Calculated properties

1. anti-PbCl2-type caesium selenide: r2SCAN+rVV10 density 4.46 g/cm^3, energy relative to the most stable decomposition products -177 meV per atom, atomization energy per atom 2.74 eV atom⁻¹; vs lab value: Cs2Se (phase not stated): density 4.39 g/cm³ (pycnometric), cohesive energy 2.85 eV per atom (heats of formation)
2. NiCu3 (space group Pm-3m): r2SCAN current spin polarization (I_maj − I_min)/(I_maj + I_min) 0.00 %, lowest intraband plasma frequency over all polarization directions 6.24 eV, maximum plasma frequency over all directions 6.24 eV, electron mean free path–resistivity product λρ_0 7.9 10⁻¹⁶ Ω m², resistivity–mean free path product along the most favorable axis 7.9 10⁻¹⁶ Ω m², worst-axis ρλ product 7.9 10⁻¹⁶ Ω m²
3. MnNa2O3 (space group #12): HSE06 calculated direct band gap 3.95 eV
4. barium polonide (space group #225): r2SCAN's bands fitted to HSE06's (with spin-orbit coupling) HSE06 band gap of the underlying bands, including spin–orbit coupling 1.26 eV